cubic SrIr<sub>4</sub>Bi<sub>12</sub> (Im-3, no. 204) was studied in r2SCAN+rVV10, where its plasma energy equals 2.40 eV, its Fermi-surface rms average of v<sub>F</sub> equals 4.12 ×10⁵ m/s and its product of resistivity and mean free path equals 41.9 ×10⁻¹⁶ Ω m².
Within r2SCAN shifted to the HSE06 gap, MgThSe3 (Cmcm) is found to have a static refractive index n(0) of 2.77, a high-frequency dielectric constant of 7.65, a n at 589 nm of 3.04, a static electronic birefringence of 0.141, an optical birefringence at 589 nm of 0.187 and an absorption threshold for vertical transitions at α = 1 μm⁻¹ of 2.58 eV.
Ba3Lu2MoO9 (P-3m1) was studied in DFT (r2SCAN), where its formation energy relative to the convex hull equals 0.0 meV atom⁻¹, its energy of cohesion equals 6.27 eV per atom and its ρ<sub>calc</sub> equals 7.42 g/cc.
monoclinic ScHf<sub>2</sub>Te<sub>4</sub> (C2/m, no. 12) was studied in r2SCAN+rVV10, where its ε<sub>2</sub>^inter(3 eV) equals 8.4 and its ε<sub>2</sub>^inter(5 eV) equals 9.5.
Within DFT (r2SCAN), cubic Al<sub>12</sub>Si (Im-3, no. 204) is found to have a number of electrons in occupied 3p states per Al atom of 2.0, a band center ε_3p − E<sub>F</sub> of occupied Al states of -4.33 eV, a number of electrons in occupied 3p states per Si atom of 2.6 and a band center ε_3p − E<sub>F</sub> of occupied Si states of -5.21 eV.
Within r2SCAN+rVV10, orthorhombic Ba<sub>4</sub>AsOTe (Cmcm, no. 63) is found to have an ε<sub>2</sub>^inter(0.5 eV) of 9.6, an ε<sub>2</sub>^inter(0.75 eV) of 8.1, an ε<sub>2</sub>^inter(1 eV) of 7.3, an ε<sub>2</sub>^inter(1.25 eV) of 2.0, an ε<sub>2</sub>^inter(1.5 eV) of 1.3 and an ε<sub>2</sub>^inter(2 eV) of 1.0.
rhombohedral SrAl<sub>3</sub>(BO<sub>3</sub>)<sub>4</sub> (R32, no. 155) was studied in DFT (r2SCAN), where its heat of formation equals -2.9 eV per atom.
Within DFT (r2SCAN), Au14ZnGa (Cmmm) is found to have an abs(C<sub>Q</sub>) for Ga of 3.63 MHz and a highest pure quadrupole resonance frequency of gallium of 1.82 MHz.
NbAlB3 (Cmcm) was studied in DFT (r2SCAN), where its C<sub>11</sub> equals 291 GPa, its C<sub>12</sub> equals 197 GPa, its C<sub>13</sub> equals 125 GPa, its C<sub>22</sub> equals 473 GPa, its C<sub>23</sub> equals 96.7 GPa and its C<sub>33</sub> equals 525 GPa.
monoclinic SrSb<sub>2</sub>B<sub>4</sub>O<sub>12</sub> (C2/c, no. 15) was studied in DFT (r2SCAN), where its n-type DOS effective mass equals 0.65 m_0, its effective density of states in the conduction band at 300 K equals 1.3e+19 per cm³, its splitting between the lowest and second-lowest conduction bands equals 0.84 eV, its effective mass of holes equals 5.0 m_0, its valence-band density-of-states effective mass equals 3.8 m_0 and its valence band effective density of states N<sub>v</sub> at 300 K equals 1.8e+20 per cm³.
Within DFT (r2SCAN), LiCa2Zn2P3 (P63/mmc) is found to have a m<sub>h</sub>* (ab plane) of 0.41 m_0 and a m<sub>h</sub>* along c of 0.65 m_0.
Within DFT (r2SCAN), Ni5SbAs (P4/mmm) is found to have an unscreened Drude plasma frequency ħω_p of 4.38 eV, a lowest principal unscreened plasma frequency of 4.18 eV, a lowest volume plasmon energy E<sub>p</sub> of 17.57 eV, a LSPR quality factor −ε′/ε″ (λ = 633 nm) of 0.12, a solar absorptance at zero transmittance of 42 % and a T<sub>lum</sub> (film thickness 10 nm) of 30 %.